Calculated properties

Within optB88-vdW//rev-vdW-DF2, the breakup of surface-bound CH3OH into adsorbed CH3 and OH fragments on the (110) face of molybdenum already carrying 2.7 CH2CHCH2 per square nanometer (1.12 nm² cell) (remark: the same calculation in rev-vdW-DF2 missed its lab check on clean surfaces' barriers; any barrier to entering the layer is left out; only an estimate, as no saddle converged) is found to have an energy of the transition state relative to the gas-phase reactant of 0.12 eV.
Within r2SCAN+rVV10//rev-vdW-DF2, the elementary step CH3OH* → CH2OH* + H* on Cl-covered Ru(0001) with 5.9 preadsorbed Cl atoms per nm² (1.02 nm² cell) (remark: the same calculation in rev-vdW-DF2 missed its lab check on clean surfaces' barriers; any barrier to entering the layer is left out) is found to have an energy of the transition state relative to the gas-phase reactant of -0.13 eV.